germanium(II) oxide [Pmn2_1, no. 31] by r2SCAN and r2SCAN+rVV10 => ε(0) 11.6
Ag2 Ba1 Se4 Si1 [I222, no. 23] by r2SCAN and r2SCAN+rVV10 => ε(0) 11.6
Cu1 Nb3 O8 [P2_1/c, no. 14] by r2SCAN meta-GGA => ε(0) 41.0
Ga3AlN4 [Pm] by r2SCAN meta-GGA => ε(0) 9.4
In1 Te3 Y1 Zn1 [Pnma, no. 62] by r2SCAN and r2SCAN+rVV10 => ε(0) 27.9
Cu2 Mg1 S2 Se2 Si1 [Fmm2, no. 42] by r2SCAN meta-GGA => ε(0) 8.8
Cs1 H4 Li1 N2 O6 S2 [P-1, no. 2] by r2SCAN meta-GGA => ε(0) 5.0
BaPr2ZnO5 [I4/mcm] by r2SCAN meta-GGA => ε(0) 24.7
CaLaGa3S7 [P21] by r2SCAN meta-GGA => ε(0) 12.4
Se1 Sr4 Te3 [P2/c, no. 13] by r2SCAN and r2SCAN+rVV10 => ε(0) 10.5
Al2 Cu2 S3 Te1 [C2, no. 5] by r2SCAN meta-GGA => ε(0) 8.8
magnesium orthotellurate [R-3, no. 148] by r2SCAN meta-GGA => ε(0) 8.7